- O vacancy with added 2 H near the interface of SiO2 on Si0.5Ge0.5(001) strained to Si, 0.3 Å from interface 1 on the Si0.5Ge0.5 side: DFT (r2SCAN) (remark: one site in one model; not checked against measurements) binding energy (positive if bound) relative to 2 separate atoms of interstitial H 8.4 Å into the Si0.5Ge0.5 (Fermi level at the VBM of Si0.5Ge0.5) 3.45 eV, binding energy (positive if bound) relative to 2 separate atoms of interstitial H 8.4 Å into the Si0.5Ge0.5 (Fermi level at mid-gap of Si0.5Ge0.5) 3.20 eV, binding energy (positive if bound) relative to 2 separate atoms of interstitial H 8.4 Å into the Si0.5Ge0.5 (Fermi level at the CBM of Si0.5Ge0.5) 2.78 eV